Calculated properties

According to r²SCAN+D3(BJ), a sheet of Hf2Pt2S3Se5 in Cm (1 layer) (remark: doubtful) has an ionization energy of 5.8 eV.
According to hybrid DFT (HSE06), a Cl atom occupying a F lattice site (site 1 of 3) in a sheet of In3SeF7 (1 in 21) (remark: doubtful) has an electron affinity of 3.9 eV.
According to PBEsol+SOC, rhombohedral LaFe2Si(11-20) surface in R-3m, no. 166 (4.0 Å film) has a density of states within about 0.2 eV of the Fermi level of 1.254 states/eV per atom, a largest spin moment on one atom of 2.089 μB and a largest orbital moment on one atom, in size of 0.063 μB.
At the DFT (r2SCAN) level, orthorhombic SrMgGa in Pnma, no. 62 shows a formation energy of -0.4 eV/atom.
According to DFT (r2SCAN), a Sn atom occupying a Ga lattice site (site 2 of 2) in tetragonal Ti4AuGa3 in P4/mmm, no. 123 (1 in 12) has a substitution energy of 0.7 eV.
At the HISS+SOC level, monoclinic rubidium silanide(010) surface in P21/m, no. 11 (13.4 Å film) (remark: doubtful: it includes the strain energy of another functional's geometry) shows a surface energy of 0.1 J/m2.
According to DFT (PBEsol), monoclinic TlFeS2(100) surface in C2/m, no. 12 (5.0 Å film) (remark: doubtful) has a surface energy of 0.2 J/m2.
According to r²SCAN+SOC, trigonal Au4In3Sb3 in P3m1, no. 156 has a density of states within about 0.4 eV of the Fermi level of 0.343 states/eV per atom.
At the MACE-MPA-0 (machine-learned potential) level, orthorhombic Sc4SnGeO4 in Cmmm, no. 65 shows a shear modulus (Hill average) of 26.14 GPa, a Young's modulus (Hill average) of 68.82 GPa, a highest zone-centre vibration of the computed cell of 655.2 cm⁻¹, a Poisson's ratio (Hill average) of 0.316, a longitudinal speed of sound in a polycrystal of 4.748 km/s and a transverse speed of sound in a polycrystal of 2.461 km/s.
At the mBEEF level, tetragonal Sc4Ge2O in I4/mmm, no. 139 shows a density of states within about 0.4 eV of the Fermi level of 0.735 states/eV per atom.
At the DFT (PBEsol) level, rhombohedral CuGaSn(11-20) surface in R-3m, no. 166 (10.7 Å film) (remark: doubtful) shows a density of states within about 0.2 eV of the Fermi level of 0.354 states/eV per atom.
According to hybrid DFT (HSE06), a film with its surfaces parallel to the (110) planes of Ni4Zn (about 12 Å thick ({210} on the underlying cubic axes), with Cu for the outermost Ni) (remark: doubtful) has a work function of 4.0 eV.
According to PET-OMat-S (machine-learned potential), rhombohedral Co2AgCu in R3m, no. 160 (remark: without LO-TO splitting) has a highest zone-center phonon frequency of 285 cm-1.
At the GAM level, a Fe atom occupying a Ge lattice site in tetragonal Zr3GeO8 in I-42m, no. 121 (1 in 4) shows a net spin moment of the cell of 4 μB and a largest spin moment on one atom of 3.331 μB.
According to hybrid DFT (HSE06), orthorhombic LaBiTe(100) surface in Pnma, no. 62 (12.0 Å film) has a work function of 4.4 eV.
According to DFT (PBEsol), an Ag atom occupying a Pt lattice site in monoclinic ScRh2PtB in P2/m, no. 10 (1 in 6) has a density of states within about 0.4 eV of the Fermi level of 0.308 states/eV per atom.
According to DFT (r2SCAN), neutral interstitial O in tetragonal Ba2CaAu3Sn4 in P-4m2, no. 115 (30-atom cell) has a density of states within about 0.4 eV of the Fermi level of 0.424 states/eV per atom.
At the rMS-RPBEl level, orthorhombic Sc3Al2As3Se3 in Pmm2, no. 25 shows a hole mass (harmonic mean over directions) of 1.380 m_e and an energy of mixing from Al5As3Se3 and Sc5As3Se3 in the Pmm2 structure of 12.99 meV/atom.
According to DFT (r2SCAN), a Zn atom occupying an Au lattice site in cubic AuCr4GaS8 in F-43m, no. 216 (1 in 4) (remark: not the ground state; doubtful) has a spin polarisation near the Fermi level of 30.26 %.
According to r²SCAN+SOC, tetragonal Zr4GeSi(101) surface in P4/mcc, no. 124 (8.3 Å film) (remark: doubtful: it includes the strain energy of another functional's geometry) has a surface energy of 2.0 J/m2.
According to DFT (PBEsol), a neutral vacancy on the Mg sublattice in trigonal MgBe2N2 in P-3m1, no. 164 (45-atom cell) (remark: doubtful: the moment doesn't fit the electron count, so bands are partly filled on this k-mesh) has a calculated widest gap near the Fermi level of 4.266 eV and a calculated gap between filled and empty levels of 0.000 eV.
At the DFT (PBEsol) level, the (100) surface of Sr2HfSnO6 in I4/m (11.4 Å film) shows a surface energy of 1.3 J/m2.
At the HISS level, hexagonal Hf6PtSe2(10-10) surface in P-62m, no. 189 (6.4 Å film) (remark: doubtful: it includes the strain energy of another functional's geometry) shows a surface energy of 1.3 J/m2.
At the DFT-LDA level, monoclinic Ru4NiSi5(100) surface in C2/m, no. 12 (17.6 Å film) shows a work function of 5.1 eV.